Calculated properties

Q: What does r2SCAN give for Al<sub>5</sub>Ru<sub>6</sub>Sc (#71)?
A: The dip position in the reflection spectrum is 550 nm and the reflectance at the dip is 30 %.

Task: estimate the r2SCAN result for ZnZr<sub>2</sub>As (#11).
Answer: dip position in the reflection spectrum 390 nm and reflectance at the dip 42 %

Task: estimate the r2SCAN result for ScCuAu4Zn2 (R-3m).
Answer: dip position in the reflection spectrum 480 nm and reflectance at the dip 52 %

Q: What does r2SCAN+rVV10 give for La<sub>3</sub>Sb<sub>2</sub>As (#71)?
A: The dip position in the reflection spectrum is 580 nm and the reflectance at the dip is 34 %.

Q: What does r2SCAN give for Fe<sub>5</sub>Ti<sub>3</sub> (#123)?
A: The dip position in the reflection spectrum is 530 nm and the reflectance at the dip is 47 %.

Q: What does r2SCAN+rVV10 give for La<sub>4</sub>GeAsS<sub>2</sub> (#10)?
A: The dip position in the reflection spectrum is 610 nm and the reflectance at the dip is 27 %.

Task: estimate the r2SCAN result for Pt<sub>5</sub>IrLa<sub>6</sub> (#12).
Answer: dip position in the reflection spectrum 510 nm and reflectance at the dip 29 %

Task: estimate the r2SCAN result for ZrNiZnIn (F-43m).
Answer: dip position in the reflection spectrum 600 nm and reflectance at the dip 42 %

Q: What does r2SCAN+rVV10 give for neodymium monotelluride (NdTe) (#225)?
A: The dip position in the reflection spectrum is 490 nm and the reflectance at the dip is 10 %.

Task: estimate the r2SCAN result for Al<sub>5</sub>Ba (#191).
Answer: dip position in the reflection spectrum 740 nm and reflectance at the dip 62 %

Q: What does r2SCAN+rVV10 give for Cs4PtH6 (Im-3m)?
A: The dip position in the reflection spectrum is 540 nm and the reflectance at the dip is 1 %.

Q: What does r2SCAN give for Ga<sub>2</sub>InZnBa (#44)?
A: The dip position in the reflection spectrum is 520 nm and the reflectance at the dip is 54 %.